Computed values

[GGA-PBEsol] WNi₃Ga₂ (space group No. 123): stiffness matrix element C33 = 227.3 GPa, stiffness matrix element C44 = 124.2 GPa, unscreened plasma energy averaged over polarisation directions = 5.653 eV, basal-plane Drude plasma energy ħω_p = 6.073 eV, free-carrier plasma energy in the c direction = 4.702 eV, ⟨ρλ⟩ (orientational average) = 8.286 10⁻¹⁶ Ω m²
[GGA-PBEsol] Mg₆RhAg (space group No. 139): stiffness matrix element C33 = 60.64 GPa, stiffness matrix element C44 = 52.96 GPa, Poisson's ratio (Voigt–Reuss–Hill average) = 0.255, polycrystalline longitudinal sound velocity = 4.987 km s⁻¹, shear sound speed (polycrystalline) = 2.860 km s⁻¹, elastic-constant Debye temperature TD = 354.3 K
[AM05] MgHfO₃ (space group No. 148): stiffness matrix element C33 = 232.9 GPa, stiffness matrix element C44 = 71.42 GPa, Poisson's ratio (Voigt–Reuss–Hill average) = 0.284, polycrystalline longitudinal sound velocity = 5.970 km s⁻¹, shear sound speed (polycrystalline) = 3.280 km s⁻¹, elastic-constant Debye temperature TD = 483.8 K
[GGA-PBEsol] ordered ZnS₀.₂₅Se₀.₂₅Te₀.₅ (space group No. 121): stiffness matrix element C33 = 81.05 GPa, stiffness matrix element C44 = 35.73 GPa, highest Γ-point phonon frequency of the simulation cell = 278.9 cm^-1, Poisson's ratio (Voigt–Reuss–Hill average) = 0.302, polycrystalline longitudinal sound velocity = 4.200 km s⁻¹, shear sound speed (polycrystalline) = 2.237 km s⁻¹
[GGA-PBEsol] Co₂TaSi₂ (space group No. 139): stiffness matrix element C33 = 399.5 GPa, stiffness matrix element C44 = 109.0 GPa, Poisson's ratio (Voigt–Reuss–Hill average) = 0.284, polycrystalline longitudinal sound velocity = 6.398 km s⁻¹, shear sound speed (polycrystalline) = 3.513 km s⁻¹, elastic-constant Debye temperature TD = 503.9 K
[GGA-PBEsol] ordered Sr₁.₇₅Ca₀.₂₅As (space group No. 160): stiffness matrix element C33 = 20.79 GPa, stiffness matrix element C44 = 3.70 GPa, Poisson's ratio (Voigt–Reuss–Hill average) = 0.286, polycrystalline longitudinal sound velocity = 2.930 km s⁻¹, shear sound speed (polycrystalline) = 1.605 km s⁻¹, elastic-constant Debye temperature TD = 153.4 K
[GGA-PBEsol] Ba2AgP (space group R3m): stiffness matrix element C33 = 35.99 GPa, stiffness matrix element C44 = 14.47 GPa, Poisson's ratio (Voigt–Reuss–Hill average) = 0.290, polycrystalline longitudinal sound velocity = 2.899 km s⁻¹, shear sound speed (polycrystalline) = 1.577 km s⁻¹, elastic-constant Debye temperature TD = 158.1 K
[r²SCAN] Li₃ScBi₂ (space group No. 164): stiffness matrix element C33 = 77.32 GPa, stiffness matrix element C44 = 31.95 GPa, Poisson's ratio (Voigt–Reuss–Hill average) = 0.209, polycrystalline longitudinal sound velocity = 3.641 km s⁻¹, shear sound speed (polycrystalline) = 2.209 km s⁻¹, elastic-constant Debye temperature TD = 263.0 K
[GGA-PBEsol] Hf₂Ti₂O (space group No. 123): stiffness matrix element C33 = 271.0 GPa, stiffness matrix element C44 = 93.49 GPa, Poisson's ratio (Voigt–Reuss–Hill average) = 0.282, polycrystalline longitudinal sound velocity = 5.042 km s⁻¹, shear sound speed (polycrystalline) = 2.780 km s⁻¹, elastic-constant Debye temperature TD = 368.9 K
[HSE] Zr₄Cr (space group No. 166): stiffness matrix element C33 = 208.5 GPa, stiffness matrix element C44 = 49.97 GPa, Poisson's ratio (Voigt–Reuss–Hill average) = 0.306, polycrystalline longitudinal sound velocity = 5.087 km s⁻¹, shear sound speed (polycrystalline) = 2.690 km s⁻¹, elastic-constant Debye temperature TD = 327.0 K
[rVV10] ordered In₀.₅Ga₀.₅S₀.₇₅Te₀.₂₅ (space group No. 156): stiffness matrix element C33 = 40.54 GPa, stiffness matrix element C44 = 8.55 GPa, Poisson's ratio (Voigt–Reuss–Hill average) = 0.285
[GGA-PBEsol] ordered Mg₀.₂Cd₀.₂Hg₀.₆S (space group No. 160): stiffness matrix element C33 = 90.29 GPa, stiffness matrix element C44 = 14.15 GPa, Poisson's ratio (Voigt–Reuss–Hill average) = 0.374, polycrystalline longitudinal sound velocity = 3.669 km s⁻¹, shear sound speed (polycrystalline) = 1.647 km s⁻¹, elastic-constant Debye temperature TD = 190.1 K